## In3GaNAs3 in Pmm2
PET-OMAD-S (machine-learned potential) results
min. optical phonon freq. at Γ (imag. as negative): 40.69 cm⁻¹